formula & space group & method & ΔH_mix relative to RbAuS2 (P4/mbm) and RbAuSe2 (P4/mbm) [meV/atom] \\
\hline
ordered RbAuSe0.5S1.5 & No. 38 & LDA & 2.930 \\